{"formula": "Ba4Zn2AsPBi2", "sg": "Cm, No. 8", "xc": "PET-OMat-S+D3(BJ) (machine-learned potential)", "volume [Å³/atom]": 33.1}
{"formula": "InGaSe2", "sg": "P63mc", "xc": "HSE06@PBE", "computed band gap [eV]": 1.06}
{"formula": "CuCo", "sg": "R-3m, No. 166", "xc": "MACE-MPA-0 (machine-learned potential)", "shear modulus (Hill average) [GPa]": 76.98, "Young's modulus (Hill average) [GPa]": 201.4, "elastic constant C11 [GPa]": 331.1, "elastic constant C12 [GPa]": 149.3, "elastic constant C13 [GPa]": 84.36, "elastic constant C33 [GPa]": 292.1}
{"formula": "Hf3V2Al3", "sg": "P6_3/mcm, No. 193", "xc": "GGA-PBEsol", "density [g/cm³]": 8.759, "mean distance to the nearest neighbour [Å]": 2.684, "lattice constant a [Å]": 7.860, "lattice constant c [Å]": 5.090, "mean distance from the V site to its 8 nearest neighbours [Å]": 2.658}
{"formula": "zirconium oxysulfide (ZrOS)", "sg": "I-4m2, No. 119", "lab value": "ZrOS (phase not stated): density = 4.87 g/cm³", "xc": "GGA-PBEsol", "lattice constant a [Å]": 4.747, "lattice constant c [Å]": 9.960, "density [g/cm³]": 4.122, "mean distance to the nearest neighbour [Å]": 2.243}
{"formula": "AlAsO4", "sg": "P3221", "xc": "rSCAN", "computed smallest direct gap [eV]": 4.963}
{"formula": "ordered WS0.5Se1.5", "case": "two-dimensional crystal, uniaxial strain of +1.6% in the sheet plane, transverse to the shortest primitive vector, no Poisson relaxation", "xc": "Stillinger-Weber (force field)", "energy relative to the unstrained cell [meV/atom]": 3.114, "uniaxial stress, positive in tension [N/m]": 2.012}
{"formula": "CuPt-ordered In0.5Ga0.5As", "sg": "R3m, No. 160", "case": "-0.5% (0001) biaxial strain", "xc": "GGA-PBE", "strain normal to the (0001) plane [%]": 0.243}
{"formula": "ordered Zr0.5Ti0.5Si", "sg": "Pm, No. 6", "xc": "GGA-PBEsol", "formation energy [eV/atom]": -0.91}
{"formula": "RuCuAl2", "sg": "P4/mmm, No. 123", "xc": "r²SCAN", "remark": "without LO-TO splitting", "highest zone-center phonon frequency [cm-1]": 362}
{"formula": "Hf2ZrMoN4", "sg": "P3m1", "case": "-1% biaxial strain in the (0001) plane", "xc": "PET-OMat-S (machine-learned potential)", "volume [Å³/atom]": 11.6}
{"formula": "Ga2MoO6", "sg": "P4_2/mnm, No. 136", "xc": "HSE", "computed smallest direct gap [eV]": 1.956}